First-principles data

| Compound | System | Functional | Remark | Result |
|---|---|---|---|---|
| Mo(110) slab with a p(2×1) array of O adatoms in threefold-coordinated hollows (½ monolayer) | surface Mo atom (bonded to 2 O and 10 Mo, and to O of the adsorbate; 1.1 Å below the adsorbate-free surface's top heavy atom) beside the adsorbed product of the step MoO2Cl2 → MoO2Cl* + Cl*, at a coverage of 0.89/nm² | r2SCAN on r2SCAN+rVV10 geometries | the product may have lower forms | Bader charge of Mo (ground state) 0.73 e; Bader charge of Mo (with the core hole, counting its charge) 0.28 e |
| Mo_i in amorphous La2Si2O7 | q = +5, average of the lowest-energy sites of the cells | r2SCAN | a learned potential made the glass | Bader charge of Mo 2.52 e; net spin moment 1 μB |